Al2LaMgPt2 (space group P-3m1, #164) / HSE06 (remark: doubtful: it includes the strain energy of another functional's geometry) / heat of formation: -1.08 eV atom⁻¹